Calculated properties

According to r2SCAN, SrNi$_{2}$Ge$_{2}$ (space group I4/mmm) has an electronic DOS in a window of about ±0.2 eV centered on the Fermi energy of 0.583 states/eV per atom. According to PBEsol, Y$_{2}$Al$_{3}$Si$_{2}$ (space group C2/m) has an electronic DOS in a window of about ±0.2 eV centered on the Fermi energy of 0.294 states/eV per atom. At the PBEsol level, the (110) surface plane of MoCo$_{2}$Al (space group Fm$\bar{3}$m) (10.3 Å film) shows an electronic DOS in a window of about ±0.2 eV centered on the Fermi energy of 0.765 states/eV per atom, a spin polarisation near the Fermi level of 17.94 % and a largest atomic spin magnetic moment of 1.118 μ_B. According to PBEsol, the (11-20) surface of BaCaPt2Ga2 (space group P-3m1) (8.8 Å film) has an electronic DOS in a window of about ±0.2 eV centered on the Fermi energy of 0.538 states/eV per atom.